With r²SCAN, we obtain for the (100) surface of Mn3ZnC in Pm-3m a γ_surf of 1.68 J/m2.